Computed values

With ωB97M-V//ωB97X-D3(BJ), we obtain for gaseous CrCl3 (name: chromium trichloride) (remark: not checked against measurements; unsure, as CCSD(T) disagrees; spin-contaminated) a VIE of 10.69 eV.
Calculations on gaseous Bi(OH)3 (name: trihydroxobismuth) with CCSD(T)//ωB97X-D3(BJ) (remark: not checked against measurements) yield a VIE of 10.57 eV, an AIE of 10.08 eV, an electron affinity (adiabatic) of 0.59 eV and a negative-ion vertical detachment energy of 2.18 eV.
Calculations on gaseous ZrCl2I (name: dichloroiodozirconium) with CCSD(T)//ωB97X-D3(BJ) yield a VIE of 7.82 eV.
With PBE0-D3(BJ)//ωB97X-D3(BJ), we obtain for gaseous FNO (name: nitrosyl fluoride) (remark: not checked against measurements) a VIE of 13.00 eV, a first adiabatic ionization energy (cation fragmented but still loosely held together) of 12.04 eV, an E(neutral) − E(anion) with both at the neutral equilibrium geometry of 0.43 eV, an adiabatic electron affinity (AEA) with a strongly stretched anion geometry of 1.28 eV and a negative-ion vertical detachment energy (ion considerably stretched) of 2.39 eV.
Calculations on gaseous AsO2H (name: hydridodioxoarsenic) with r²SCAN-D4//ωB97X-D3(BJ) (remark: not checked against measurements) yield a VIE of 11.63 eV, an AIE of 11.26 eV, an E(neutral) − E(anion) with both at the neutral equilibrium geometry of 0.79 eV, an electron affinity (adiabatic) of 2.15 eV and a negative-ion vertical detachment energy of 2.87 eV.
Calculations on gaseous GaMe2Et (name: ethyldimethylgallium) with r²SCAN-D4//ωB97X-D3(BJ) (remark: this method's mean absolute error is over its lab check's limit) yield a VIE of 8.73 eV.
With B2GP-PLYP-D3(BJ)//ωB97X-D3(BJ), we obtain for gaseous SnMe2Cl2 (name: dichlorodimethyltin) (remark: not checked against measurements) a VIE of 10.37 eV, an AIE of 9.72 eV, an electron affinity (adiabatic) of 1.10 eV and a negative-ion vertical detachment energy of 2.80 eV.
Calculations on gaseous P(SiH3)2 (name: bis(silyl)phosphorus) with r²SCAN-D4//ωB97X-D3(BJ) (remark: not checked against measurements) yield a VIE of 9.25 eV, an adiabatic ionization energy (rearranged cation) of 7.48 eV, an E(neutral) − E(anion) with both at the neutral equilibrium geometry of 2.00 eV, an electron affinity (adiabatic) of 2.29 eV and a negative-ion vertical detachment energy of 2.49 eV.
Calculations on gaseous SiMeCl (name: chloro(methyl)silicon) with B2GP-PLYP-D3(BJ)//ωB97X-D3(BJ) (remark: not checked against measurements) yield a VIE of 8.89 eV, an AIE of 8.46 eV, an E(neutral) − E(anion) with both at the neutral equilibrium geometry of 0.62 eV and a negative-ion vertical detachment energy of 0.97 eV.
With B2GP-PLYP-D3(BJ)//ωB97X-D3(BJ), we obtain for gaseous SiF3Br (name: bromotrifluorosilane) a VIE of 12.08 eV and an AIE of 11.49 eV.
Calculations on gaseous SnMe3(NH2) (name: amidotrimethyltin) with PBE0-D3(BJ)//ωB97X-D3(BJ) (remark: not checked against measurements) yield a VIE of 8.59 eV and an AIE of 8.01 eV.
With B2GP-PLYP-D3(BJ)//ωB97X-D3(BJ), we obtain for gaseous SiF2ClBr (name: bromochlorodifluorosilane) a VIE of 11.73 eV and an AIE of 11.29 eV.
Calculations on gaseous GeCl3(acac) (name: (acetylacetonato)trichlorogermane) with r²SCAN-D4//ωB97X-D3(BJ) (remark: not checked against measurements) yield a VIE of 9.18 eV, an adiabatic ionization energy (rearranged cation) of 8.84 eV, an E(neutral) − E(anion) with both at the neutral equilibrium geometry of 0.97 eV, an electron affinity (adiabatic) of 1.58 eV and a negative-ion vertical detachment energy of 1.97 eV.
Calculations on gaseous FeH(CO)4 (name: tetracarbonylhydridoiron) with ωB97M-V//ωB97X-D3(BJ) (remark: not checked against measurements; far from the other functionals) yield a VIE of 8.06 eV and an AIE of 7.69 eV.
With PBE0-D3(BJ)//ωB97X-D3(BJ), we obtain for gaseous SnO (name: tin monoxide) (remark: not checked against measurements) a VIE of 9.82 eV, an AIE of 9.42 eV, an E(neutral) − E(anion) with both at the neutral equilibrium geometry of 0.65 eV, an electron affinity (adiabatic) of 0.73 eV and a negative-ion vertical detachment energy of 0.76 eV.
Calculations on gaseous OsI (name: osmium monoiodide) with PBE0-D3(BJ)//ωB97X-D3(BJ) (remark: not checked against measurements; includes a large, rough spin-orbit shift; not a one-electron transition, so may not be a spectrum's first strong band) yield a VIE of 8.07 eV.